When 2H-stacked MoS₂ (P63/mmc) in which osmium substitutes for 4.17% of the molybdenum atoms (impurity density 7.7×10²⁰ cm⁻³) (layered bulk, q = 0 dopants in a periodic supercell, cell fixed at the host r2SCAN+rVV10 lattice, dopant site mm2, spin-orbit coupling not included) is calculated with TASK on r2SCAN+rVV10 geometries (remark: not checked against measurements), the computed average energy of the lowest dopant band in the gap above the VB edge is 0.43 eV, the computed impurity band bottom of the lowest in-gap band, above the VBM is 0.29 eV, the computed maximum energy of the lowest defect band in the gap above the valence band edge is 0.50 eV, the occupancy of the lowest in-gap impurity band is 100 %, the Os contribution to the lowest impurity band within the band gap is 25 % and the weight on Os neighbor sites of the lowest-lying impurity band in the gap is 12 %.